Computed values

| formula | symmetry | case | functional | remark | result |
|---|---|---|---|---|---|
| nitrogen on the oxygen site with added hydrogen near the interface of a-Al2O3 on a-InGaZn4O7 | - | 0.3 Å into the amorphous Al2O3 from interface 1 | r2SCAN meta-GGA | one site in one model; shallow levels aren't counted; a charge that is stable in HSE06 wasn't tried in r2SCAN | equilibrium charge state for EF = E_VBM of a-InGaZn4O7 1 e; defect charge state with the Fermi level at the conduction band edge of amorphous InGaZn4O7 0.00 e |
| near-interface Si dangling bond backed by three O, SiO2 on Si(001) | - | 3.1 Å into the amorphous SiO2 from interface 1, total charge 0, reaction: Si• + HF → Si-F + H | LC-ωPBE + transition-state theory with a kT/h prefactor | one path at one site in one model; the products have a lower arrangement; not checked against measurements | log10 of the ZPE-corrected reverse rate constant in s⁻¹ at 125 °C -11.0; log10 of the ZPE-corrected reverse rate constant in s⁻¹ at 400 °C -1.0 |
| interstitial H near the orthorhombic Hf0.5Zr0.5O2(100)/amorphous SiO2 interface | - | 6.2 Å into the orthorhombic Hf0.5Zr0.5O2 from interface 2, bonded to 1 O at charge +1, bonded to 1 Hf + 1 Zr at charge -1 | HSE06 hybrid DFT | one site in one model; a metastable level; the H stays a proton, with its electrons on the stack's own atoms; this method missed its lab check | (0/-1) charge transition level above the VBM of orthorhombic Hf0.5Zr0.5O2 2.50 eV; (0/-1) thermodynamic charge transition level referenced to the conduction-band minimum of orthorhombic Hf0.5Zr0.5O2, positive downward 3.07 eV; trap energy ET − EV for the 0/-1 transition, with respect to the a-SiO2 valence band 2.86 eV; E_CBM(a-SiO2) − ε(0/-1) 4.61 eV |
| MoSi2 | I4/mmm | Be on Mo's site | PBEsol on r²SCAN geometries | not checked against measurements; may not be converged with the cell's size | solution energy of Be relative to bulk Be and bulk Mo 3.87 eV |
| Ru(0001) covered by a quarter monolayer of hcp-hollow O in a (2×2) structure | - | band of the rock of CH3 bonded to Si (mixed with the antisymmetric Si-C stretch of CH3 bonded to Si; the 3rd highest in wavenumber of 3 such; 3 modes per cell) at the reacting site after the step SiMe3(NMe2) → SiMe3* + NMe2*, 1.0 nm² cell | GGA-PBEsol | such values missed their lab check in r2SCAN+rVV10; the product may have lower forms | intensity-weighted ⟨ν̃_harm⟩ 654 cm^-1 |
| β-Si3N4(0001) with 6.0 NH2 and 6.0 NH per nm² | - | etch step (*N)2SiF2 + HF(g) → (*N)SiF3 + *NH (HF breaking the Si-N back bond; once the site has reacted with 1 HF; the site also has a dative bond to *NH2), 1.50 nm² cell | transition-state theory on r²SCAN+rVV10 | this method missed its lab check on barriers; a higher saddle may lie on the way | log10 r (r in s⁻¹ per free site) from the gas phase at 1 Torr, 250 °C 0.4; log10 r (r in s⁻¹ per free site) from the gas phase at 1 Torr, 600 °C 1.3; log10 of the rate constant (s⁻¹) from the adsorbed state at 25 °C -5.7; log10 of the rate constant (s⁻¹) from the adsorbed state at 250 °C 2.1; log10 of the rate constant (s⁻¹) from the adsorbed state at 600 °C 6.3 |
| first transition state in the aqueous cleavage of the Si-Ge bond of Si(OH)-Ge at a corner of a ten-atom cage cut from silicon and capped with H, as on a (111) face, with Si elsewhere (a cluster model of SiGe) by water | - | 3 further explicit waters, in pure water, direct path with no adduct; at this point: Si-O forms, Si-Ge breaks and H transfer | ωB97M-V/SMD//B3LYP-D4 | - | bond order (Wiberg) of the Si–Ge linkage to the departing fragment 0.52; IAO partial charge of the central Si 0.89 e; intrinsic atomic orbital (IAO) charge of the departing germanium -0.23 e; Wiberg index for the partially formed Si-O bond 0.44 |
| Mg-substituted GaAlAs2 (P-4m2, 12.5% of the Ga sublattice, dopant concentration 1.4×10²¹ cm⁻³) | - | ordered alloy, periodic array of neutral dopants, at the undoped r2SCAN lattice, no spin-orbit coupling | HSE06 on r²SCAN geometries | this method missed its lab check | increase in the optical absorption threshold energy 0.500 eV; hole conductivity effective mass 0.533 m0; plasma energy Ep without background dielectric screening 1.88 eV |
| Fe on N's site in free-standing monolayer h-BN | - | - | HSE06 hybrid DFT | such values missed their lab check | transition level ε(+2/+1) measured from the VBM -1.25 eV; absolute (+2/+1) transition level (vacuum level = 0) -7.81 eV; transition level ε(+1/0) measured from the VBM 1.83 eV; absolute (+1/0) transition level (vacuum level = 0) -4.74 eV; transition level ε(0/−1) measured from the VBM 4.60 eV; absolute (0/-1) transition level (vacuum level = 0) -1.97 eV |
| Si0.5Ge0.5(100), with OH on each dimer's Si and H on its Ge, on alternate sides of the row | - | band of the bend of GeH bonded to Ge and two Si (the higher in wavenumber of 2 such; one mode per cell) at the reacting site after the step O-H* + MoO2Cl2 → O-MoO2Cl* + HCl, 1.2 nm² cell | r²SCAN+rVV10 | one random arrangement of the alloy; the product may have lower forms | harmonic vibrational frequency 592 cm^-1; vibrational wavenumber in the harmonic approximation with hydrogen exchanged for deuterium 422 cm^-1 |
| OH-terminated amorphous InGaZnO4 (6.9 OH nm⁻²) | - | band of the C-H stretch of CH bonded to two C and O (one mode per cell) at the reacting site before the step O-AlMe(OiPr)* + H2O → O-Al(OH)(OiPr)* + CH4 (earlier: AlMe2(OiPr) monomer binds at O-H and loses Me as CH4), 1.2 nm² cell | GGA-PBEsol | not checked against measurements; one small patch, and a learned potential made the glass; rough, from few k-points | IR band intensity per simulation cell (sum over both field directions parallel to the surface) 6.3 km/mol |
| glassy Y2Si2O7 | - | one H2 molecule, at one cell's bottleneck, in a ring of 3 Y, 2 Si and 5 O atoms, centred 1.8 Å from the nearest atom of the undisturbed glass, closest contact H to O 1.93 Å | r²SCAN+rVV10 | a learned potential made the glass; bonds of the glass change | hop length d over the migration barrier 4.3 angstrom; Δr_max of the glass atoms (initial to final state of the jump) 0.3 angstrom; single-hop migration barrier from the shallower site (coarser settings) 0.26 eV; single-hop migration barrier from the deeper site (coarser settings) 1.53 eV |
| Zn atom inserted into amorphous Zn2SiO4 | - | Fermi level at mid-gap | r2SCAN meta-GGA | not checked against measurements; a learned potential made the glass | most stable charge state 2 e |
| a-In-Ga-O (cation ratio In:Ga = 1:2) | - | Ga atom (bonded to 4 O at 1.83 to 1.85 Å), defect-free, quenched sample 7 | HSE06 on r²SCAN geometries | such values missed their lab check; a learned potential made the glass; the sign means little, as η is near 1 | C_Q(⁷¹Ga) -14.4 MHz |
| a-Ga-Zn-O (cation ratio Ga:Zn = 5:1) | - | defect-free | r2SCAN meta-GGA | such values missed their lab check; a learned potential made the glass | ¹⁷O C_Q magnitude averaged over sites and over 8 quenched models 4.94 MHz; average magnitude of the ¹⁷O quadrupole coupling constant C_Q, lowest of 8 melt-quenched structures 4.76 MHz; ¹⁷O NMR quadrupolar coupling C_Q (mean absolute value, maximum over 8 melt-quench models) 5.22 MHz; 1σ variation of the mean ¹⁷O C_Q magnitude across 8 quenched samples 0.17 MHz; mean size of the quadrupole coupling C_Q of ⁶⁷Zn, mean over 8 quenched samples 20.8 MHz; lowest average absolute ⁶⁷Zn quadrupole coupling constant C_Q of 8 quenched models 17.8 MHz |
| quartz (silicon(IV) oxide) | P3_221, trigonal | Hf_Si-Zr_Si associate, charge +1, spin 1/2, about C1 symmetry, nucleus: Si with 4 O at 1.60 to 1.62 Å, 3.28 Å from the atom with the most spin | r²SCAN on HSE06 geometries | the isotropic part lacks core polarization | Fermi-contact hyperfine coupling a for silicon-29 1.88 MHz; ²⁹Si dipolar hyperfine coupling T (A∥ = a_iso + 2T) -0.42 MHz |
| wurtzite gallium mononitride | P6_3mc, hexagonal | Be_Ga-Ge_Ga associate, charge 0 | r2SCAN meta-GGA | such values missed their lab check | N 1s binding energy shift relative to defect-free bulk in the initial-state approximation (single atom 1.1 Å from the defect centre) 0.12 eV; N 1s binding energy shift relative to defect-free bulk in the initial-state approximation (single atom 2.0 Å from the defect centre) -0.45 eV; N 1s ΔBE (initial state, defective minus perfect crystal, 2-atom average at 2.5 Å from the defect center) 0.54 eV; N 1s ΔBE (initial state, defective minus perfect crystal, 2-atom average at 2.9 Å from the defect center) -0.51 eV; N 1s binding energy shift relative to defect-free bulk in the initial-state approximation (single atom 3.3 Å from the defect centre) 0.58 eV; N 1s binding energy shift relative to defect-free bulk in the initial-state approximation (single atom 4.6 Å from the defect centre) -0.21 eV |
| ordered Ga0.875Al0.125As | F-43m, cubic | Na_Al defect, an ordered alloy | HSE06 hybrid DFT | a further charge may be stable | highest thermodynamically stable charge state 0.00 e; minimum stable charge q_min -2 e |
| wz-AlN with a cation-site Dy concentration of 25% | - | stress-free, one quasi-random Al36Dy12N48 cell, lowest unconstrained path found for polarization reversal in 48 formula units | r²SCAN+rVV10 | not checked against measurements | switching barrier Eb 61.4 meV per formula unit |
| reaction Ir(hfac)(CO)2* → Ir(CO)2* + hfac* on Ir(211) precovered with 7.7 CO per nm² | - | 1.82 nm² cell, hfac: hexafluoroacetylacetonate | harmonic transition-state theory on r²SCAN+rVV10//rev-vdW-DF2 | the same calculation in rev-vdW-DF2 missed its lab check on clean surfaces' barriers; only an estimate, as no saddle converged; may be too fast, as any rise to the separated fragments isn't counted | log10 of the unblocked reaction probability per gas-surface encounter at 300 °C (no blocking by the layer) 0.0 |
| vapor-phase silylation Rh(acac)(1,5-cod) + SiHCl3 → Rh(SiCl3)(1,5-cod) + Hacac | - | Hacac: acetylacetone (enol), acac: acetylacetonate, cod: 1,5-cyclooctadiene | PW6B95-D3(BJ)//ωB97X-D3(BJ) | not checked against measurements | enthalpy of the singlet transition state for step 2 of 2 relative to the separated reactants at 298 K 66.2 kJ/mol |
| N/CoSi2(111) (Si-Co-Si trilayer termination) at 16.4 N nm⁻², from the clean surface | - | reaction NH3(g) → N(surface) + 3/2 H2(g), 1.10 nm² cell | RPBE//r²SCAN+rVV10 | not checked against measurements; a rebuilt layer, which a real surface needn't reach; r2SCAN+rVV10's magnetism here may be an artefact | mean reaction energy between zero coverage and this coverage 0.06 eV |
| the aqueous oxidation of the Si-Si bond of Si(OH)3-SiH2OH (a cluster model of silicon) by H2O2 | - | 3 further explicit waters, etchant at 1 mol/L, multistep oxidation | PBE0-D3(BJ)/SMD//B3LYP-D4 | this method missed its lab check; the change with temperature is unreliable | lg(k/s⁻¹) per bond from Eyring theory at 80 °C and c(etchant) = 1 mol/L -1.0 |
| hexagonal lanthanum sesquioxide | P-3m1, trigonal | Y_La-V_O associate, charge -1, spin 1/2, on the O site with 6 La at a mean 2.73 Å, about C1 symmetry, nucleus: La with 7 O at 2.31 to 2.76 Å, 6.74 Å from the atom with the most spin | r²SCAN on HSE06 geometries | this charge is never the stable one; the defect's images may have set the spin's place | ∫(ρ↑ − ρ↓) dV over the atom's Voronoi cell 0.008 electrons |